formula & space group & system & theory & min. Mo-Mo distance at max. stress (neighbors defined at zero strain) [angstrom] & longest Mo–Mo bond length at peak stress (bonds as defined in the unstrained crystal) [angstrom] & smallest molybdenum–tungsten separation at maximum stress between atoms that were neighbours at zero strain [angstrom] & longest Mo-W distance at maximum stress among pairs that are neighbours in the undeformed lattice [angstrom] \\
\hline
Mo & Im-3m & ordered alloy with W substituting for 1 of 16 Mo atoms, neutral Mo15W cell of symmetry Pm-3m, in tension along [100], other stresses relaxed & r2SCAN meta-GGA & 2.78 & 3.57 & 2.78 & 3.55 \\